With r²SCAN+rVV10, we obtain for a loss peak (mostly the O-H stretch of OH bonded to two Al; the lower in wavenumber of 2 such) in the infrared difference spectrum (after less before, reacting groups only, field normal to the surface, 20 cm-1 line width) of the step O-H* + HfCl4 → O-HfCl3* + HCl on hydroxylated (0001) surface of α-Al$_{2}$O$_{3}$ at a bridging OH coverage of 15.3 nm⁻² (cell area 1.4 nm²) (remark: such values missed their lab check in r2SCAN+rVV10; the product may have lower forms) a harmonic wavenumber of 3806 cm-1.